First-principles data

According to r2SCAN+rVV10, CsBa2Br5 (P21/c) has a heat capacity per unit mass at constant volume and 298 K of 0.244 J/(g K).
According to r2SCAN, Na2[B(OH)4]Cl (P4/nmm) has a heat capacity per unit mass at constant volume and 298 K of 1.09 J/(g K).
According to r2SCAN+rVV10, AgInSnTe4 (I-4) has a heat capacity per unit mass at constant volume and 298 K of 0.200 J/(g K).
At the r2SCAN+U level, CeH2CP2O6 (C2/m) shows a heat capacity per unit mass at constant volume and 298 K of 0.549 J/(g K).
According to r2SCAN, half-Heusler ZrCoBi has a heat capacity per unit mass at constant volume and 298 K of 0.197 J/(g K).
At the r2SCAN level, YCuF5 (C2/c) shows a heat capacity per unit mass at constant volume and 298 K of 0.607 J/(g K).
According to r2SCAN+U, Li3UO4 (I4/mmm) has a heat capacity per unit mass at constant volume and 298 K of 0.500 J/(g K).
According to r2SCAN, Y3CuSiSe7 (P63) has a heat capacity per unit mass at constant volume and 298 K of 0.309 J/(g K).